According to r2SCAN+rVV10, amorphous Al62Y31La7 oxide (remark: a learned potential made the glass; this method failed its lab check; its conductivities tend to be low) has an Allen–Feldman κ at 100 K of 0.442 W/(m·K), an Allen–Feldman κ at 150 K of 0.645 W/(m·K), an Allen–Feldman κ at 200 K of 0.794 W/(m·K), an Allen–Feldman κ at 250 K of 0.902 W/(m·K), an Allen–Feldman κ at 400 K of 1.08 W/(m·K) and an Allen–Feldman κ at 500 K of 1.13 W/(m·K).
According to r2SCAN, amorphous Ni57Zn43 (remark: a learned potential made the glass; some cells are partly ordered) has a specific heat capacity in the harmonic approximation at 100 K of 0.248 J g⁻¹ K⁻¹, a specific heat capacity in the harmonic approximation at 150 K of 0.317 J g⁻¹ K⁻¹, a specific heat capacity in the harmonic approximation at 200 K of 0.351 J g⁻¹ K⁻¹, a specific heat capacity in the harmonic approximation at 250 K of 0.369 J g⁻¹ K⁻¹, a specific heat capacity in the harmonic approximation at room temperature of 0.379 J g⁻¹ K⁻¹ and a specific heat capacity in the harmonic approximation at 400 K of 0.390 J g⁻¹ K⁻¹.
At the HSE06 level, tantalum-site bismuth in amorphous Ta28.57O71.43 (remark: this method missed its lab check; a learned potential made the glass; only 3 of 6 sites gave a value) shows a standard deviation of the vertical +1 → 0 trap level above the valence band edge, taken over sites of 0.88 eV, a standard deviation of the vertical 0 → +1 trap level above the valence band edge, taken over sites of 0.22 eV and a standard deviation of the vertical -3 → -2 trap level above the valence band edge, taken over sites of 0.30 eV.
At the r2SCAN+rVV10 level, amorphous Si79La21 oxynitride with 54% N (remark: a learned potential made the glass) shows a material density of 3.739 g/cm3, a modulus of elasticity in tension of 131.656 GPa, an average cation coordination number of 4.620, an average bond distance of 1.984 Å and a formation energy E_f of -2.073 eV atom⁻¹.